DFT-r2SCAN gives ZnSe (space group R3m) a static dielectric constant of 9. When ZnSe (F-43m) is measured, the static permittivity is 9.1 (clamped).
PBEsol+D3 predicts that ordered Mg₀.₆Hg₀.₄Se (space group I-4m2) has a computed energy gap of 0.8 eV.
MS1 predicts that Y₂InSi (space group Amm2) has a ΔEf of -0.7 eV/atom.
DD-r²SCANH gives Zn2Ge2P3Sb (space group C2) (-1.2% uniaxial strain along [010]) a computed Eg^dir of 1.383 eV.